We ran DFT-PBE on Mn2Ir4HgGe (manganese iridium mercury germanide) (R-3m) (+1.5% equibiaxial strain in (0001)) and found that its strain perpendicular to the (0001) plane is -1.196 %.
We ran DFT-PBE on Sr2Pd5Cd5 (P-6m2) (+1.2% biaxial strain in the (0001) plane) and found that its strain perpendicular to the (0001) plane is -0.875 %.
When Ti3Pt3Ge2Si (P3m1) (-1% equibiaxial strain in (0001)) is calculated with DFT-PBE, the strain perpendicular to the (0001) plane is 0.771 %.
When Pt3Pd3GeSi2 (P-62m) (+2.4% biaxial strain in the (0001) plane) is calculated with DFT-r2SCAN, the strain perpendicular to the (0001) plane is -3.837 %.
When ordered Hg0.5Zn0.5Te (R3m) (+1% equibiaxial strain in (0001)) is calculated with DFT-PBEsol, the strain perpendicular to the (0001) plane is -0.730 %.
We ran DFT-PBE on NbMoCN (P3m1) (-1.2% equibiaxial strain in (0001)) and found that its strain perpendicular to the (0001) plane is 0.567 %.
We ran DFT-PBE on ordered Ga0.125Al0.875N (P3m1) (-0.75% equibiaxial strain in (0001)) and found that its strain perpendicular to the (0001) plane is 0.391 %.
When AlBNP (P-6m2) (+0.75% equibiaxial strain in (0001)) is calculated with PBE+D3(BJ), the strain perpendicular to the (0001) plane is -0.223 %.
When ScVAs2 (R-3m) (-0.8% biaxial strain in the (0001) plane) is calculated with DFT-PBEsol, the strain perpendicular to the (0001) plane is 0.799 %.
When In2AlAs2Sb (P3m1) (-2.4% equibiaxial strain in (0001)) is calculated with DFT-PBEsol, the strain perpendicular to the (0001) plane is 1.490 %.
When CdZnO2 (P3m1) (+0.5% biaxial strain in the (0001) plane) is calculated with DFT-PBE, the strain perpendicular to the (0001) plane is -0.461 %.
When ordered In0.5Ga0.25Al0.25Sb (R3m) (+1% equibiaxial strain in (0001)) is calculated with DFT-PBEsol, the strain perpendicular to the (0001) plane is -0.605 %.
When ordered Hf0.25Zr0.25Ti0.5Se2 (P3m1) (+2% equibiaxial strain in (0001)) is calculated with r2SCAN+D3(BJ), the strain perpendicular to the (0001) plane is -1.036 %.
When VMoS2Se2 (P3m1) (+1.5% equibiaxial strain in (0001)) is calculated with PBE+D3(BJ), the strain perpendicular to the (0001) plane is -0.663 %.
When ordered W0.25Mo0.75SSe (P3m1) (+2.4% equibiaxial strain in (0001)) is calculated with PBE+D3(BJ), the strain perpendicular to the (0001) plane is -0.852 %.
When ZnSiN2 (R3m) (-1% equibiaxial strain in (0001)) is calculated with DFT-PBE, the strain perpendicular to the (0001) plane is 0.479 %.
When hexagonal CuSe (+1.6% equibiaxial strain in (0001)) is calculated with DFT-PBEsol, the strain perpendicular to the (0001) plane is -0.672 %.
When ilmenite-type LiNbO3 (+2.4% equibiaxial strain in (0001)) is calculated with DFT-PBEsol, the strain perpendicular to the (0001) plane is -0.641 %.
We ran DFT-PBE on CaCd2As2 (calcium cadmium arsenide) (P-3m1) (-1.5% equibiaxial strain in (0001)) and found that its strain perpendicular to the (0001) plane is 1.041 %.
We ran PBE+D3(BJ) on ordered In0.25Ga0.75Se0.75S0.25 (P3m1) (+1% equibiaxial strain in (0001)) and found that its strain perpendicular to the (0001) plane is -0.675 %.
We ran DFT-r2SCAN on NbMoN2 (niobium molybdenum nitride) (P-3m1) (+1% equibiaxial strain in (0001)) and found that its strain perpendicular to the (0001) plane is -0.492 %.
When GeSi4C5 (R3m) (+1.5% biaxial strain in the (0001) plane) is calculated with DFT-PBE, the strain perpendicular to the (0001) plane is -0.276 %.
We ran DFT-PBEsol on Be2YNbSi2 (beryllium yttrium niobium silicide) (P-3m1) (+2% equibiaxial strain in (0001)) and found that its strain perpendicular to the (0001) plane is -1.399 %.
When GeSi13 (R3m) (+3.6% biaxial strain in the (0001) plane) is calculated with DFT-PBEsol, the strain perpendicular to the (0001) plane is -1.478 %.
When NiO (nickel oxide) (R-3m) (+1% equibiaxial strain in (0001)) is calculated with DFT-PBEsol, the strain perpendicular to the (0001) plane is -1.298 %.
We ran DFT-r2SCAN on SnSi6C7 (R3m) (+3% equibiaxial strain in (0001)) and found that its strain perpendicular to the (0001) plane is -0.591 %.
We ran PBE+D3(BJ) on ordered W0.75Mo0.25SSe (P3m1) (-3% equibiaxial strain in (0001)) and found that its strain perpendicular to the (0001) plane is 1.112 %.
When TiHf3C3N (R3m) (+1% equibiaxial strain in (0001)) is calculated with DFT-PBEsol, the strain perpendicular to the (0001) plane is -0.523 %.
We ran PBE+D3(BJ) on NbPt2S2Te4 (P3m1) (-1% equibiaxial strain in (0001)) and found that its strain perpendicular to the (0001) plane is 1.571 %.
We ran DFT (LDA) on ordered In0.5Ga0.5Bi (R3m) (+0.8% equibiaxial strain in (0001)) and found that its strain perpendicular to the (0001) plane is -0.585 %.
We ran DFT-PBEsol on the Mn-Co-Ni compound MnCoNi (P3m1) (+1.5% equibiaxial strain in (0001)) and found that its strain perpendicular to the (0001) plane is -0.711 %.
We ran DFT-r2SCAN on Cd3Se2Te (P3m1) (+1% equibiaxial strain in (0001)) and found that its strain perpendicular to the (0001) plane is -0.854 %.